{"compound": "GeO2/Ge(001) interface with a nearby oxygen vacancy", "system": "interface 2, depth 3.5 Å into a-GeO2, 2 germanium neighbors", "method": "HSE06", "remark": "one site in one model; this method missed its lab check", "isotropic Ge-73 hyperfine coupling of the atom with the most spin (charge state -1) [MHz]": -631.2}